Calculated properties

* Be/Si co-doped rocksalt GaN with 16.7% Be and 16.7% Si on the cation sites, stress-free, one quasi-random Ga32Be8Si8N48 cell: r2SCAN+rVV10 ECN(N) 4.5, average first-shell bond length of N 1.962 Å
* wurtzite AlN with Mg on 25% of the cation sites and Hf on 25% of the cation sites, with the dopants filling whole columns along c, stress-free, Al24Mg12Hf12N48 cell: r2SCAN+rVV10 ECN(N) 3.8, average first-shell bond length of N 1.972 Å
* ZrO2 (monoclinic, P21/c) with anion-site fractions of 1.56% N and 1.56% H, stress-free, Zr32O62NH cell: r2SCAN+rVV10 ECN(N) 4.0, average first-shell bond length of N 2.151 Å
* (Be, Si) co-doped layered hexagonal GaN with 12.5% Be and 12.5% Si on the cation sites, layers held flat, stress-free, one quasi-random Ga36Be6Si6N48 cell: r2SCAN+rVV10 ECN(N) 3.3, average first-shell bond length of N 1.865 Å